- ordered Ge0.25Si0.75 (space group P-4m2), Co(Si), chemically ordered alloy, 1c position with a first shell of 4 Si at a mean radius of 2.36 Å: r2SCAN (remark: this charge state isn't settled) distance from the Co atom to its nearest neighbour, Si (charge -1) 2.18 Å, displacement of the Co atom from the lattice site (charge -1) 0.27 Å